{"formula": "polar orthorhombic hafnium oxide", "sg": "Pca21, no. 29", "case": "lanthanum-on-hafnium substitution, +1 charge state, S = 1, near-C1 symmetry", "xc": "DD-PBE0 on HSE06 geometries", "remark": "a lower, rearranged state exists; the defect's images may have set the spin's place; the electron may be partly the host's own", "combined contribution of all hafnium atoms to the net spin magnetisation [electrons]": -0.06, "combined contribution of all lanthanum atoms to the net spin magnetisation [electrons]": 0.04, "combined contribution of all oxygen atoms to the net spin magnetisation [electrons]": 2.02}